Computed values

Compound & Symmetry & Functional & Volume [Å³/atom] \\
\hline
O$_{8}$Pt$_{3}$Sn & C2/m, no. 12 & DFT-PBEsol & 11.0 \\
NiPdTi$_{4}$ & P4/mmm, no. 123 & r2SCAN+rVV10 & 15.1 \\